First-principles data

Mg₂Pt₉Sb (magnesium platinum antimonide) (#123) by DFT-r2SCAN -> real permittivity ε′ at 633 nm 0.44, imaginary part of the dielectric constant at a wavelength of 633 nm 39